DFT results

- gas-phase DEA reaction POCl + e⁻ → PO + Cl⁻: CCSD(T)//ωB97X-D3(BJ) (remark: not checked against measurements) thermochemical threshold energy at 0 K 0.17 eV
- zinc-blende GaP [F-43m], Ru on Ga's site, net spin 1 μB at charge 0 and 2 μB at charge -1: DD-r²SCAN (remark: the spin is unsure; such values missed their lab check) vertical emission energy if radiative (electron capture at charge 0) 0.76 eV, vertical photoionization energy (electron release from charge -1) 1.13 eV, vertical emission energy if radiative (hole capture at charge -1) 1.22 eV, vertical photoionization energy (hole release from charge 0) 1.59 eV